- ZnCo₂MnO₄ [Pm], double counting: following, kelvin: 600: PBEsol+DMFT at 600 K relative DMFT spectral weight of the magnetic ions at the poorer gap edge (taken as 0 for no gap or a gap set by a wide band) 0.0 %
- NiAsSe [P2₁3]: PBEsol+DMFT at 600 K with a fixed double counting relative DMFT spectral weight of the magnetic ions at the poorer gap edge (taken as 0 for no gap or a gap set by a wide band) 0.0 %